Calculated properties

Formula	Method	Wavenumber of the most intense infrared band [cm-1]	Integrated IR intensity (strongest peak) [km/mol]	sum of IR intensities [km/mol]	Highest polar longitudinal optical phonon frequency [cm-1]
laurionite-type Sr(OH)I	DFT (r2SCAN)	551	366	1296	3773